DFT results

r²SCAN+rVV10 gives perovskite BaZrO3 with 1 Mg for Zr and 2 Nb for Zr in 8 formula units (lowest arrangement found, stress-free, space group P4/m) (remark: not checked against measurements; its symmetry isn't settled) a mean zirconium–ligand distance of 2.091 Å, a d_min of Zr bonds of 2.050 Å, an effective CN of Zr atoms of 6, a largest Zr displacement magnitude u_max from ideal positions of 0.00 Å and a largest O displacement magnitude u_max from ideal positions of 0.11 Å.